Task: estimate the GGA-PBEsol result for the band of the Si-H stretch of SiH bonded to three Si (one mode per cell) at the reacting site after the step SiH4(g) → SiH3* + H* (at two neighbouring top atoms (bare Si and bare Si)) on otherwise H-covered Si(111) (1.2 nm² cell) (remark: the product may have lower forms).
Answer: vibrational frequency in the harmonic approximation 2085 cm⁻¹